Calculated properties

Compound & Case & Theory & Remark & Activation energy of non-dissociative desorption at 400 °C (Arrhenius) [eV] & Common logarithm of k$_{des}$ in s⁻¹ for the molecularly adsorbed species leaving intact at 250 °C & Common logarithm of k$_{des}$ in s⁻¹ for the molecularly adsorbed species leaving intact at 400 °C & Common logarithm of k$_{des}$ in s⁻¹ for the molecularly adsorbed species leaving intact at 550 °C \\
\hline
hexagonal-phase La$_2$O$_3$(0001) hydroxylated to 10.0 OH groups/nm² & MoCl5 adsorbed on a full inhibitor layer of butanethiol (bound by BuSH + OH* → C4H9S* + H2O; 5.8 per nm²), less one molecule per cell,, 1.20 nm² cell & transition-state theory on rev-vdW-DF2//r2SCAN+rVV10 & not checked against measurements; the slab has a lower form; the surface has many forms, and lower ones may exist; with estimated vibrations & 0.61 & 10.6 & 12.0 & 12.8 \\